Simulation summary

Formula & Symmetry & System & Theory & Result \\
\hline
NbO$_4$Sr$_2$ & I4/mmm, No. 139 & (211) face & r2SCAN & γ$_{surf}$ 0.98 J m-2 \\
Ba4FeTaO8 & Cmmm & - & HSE06 & calculated band-gap energy 3.17 eV \\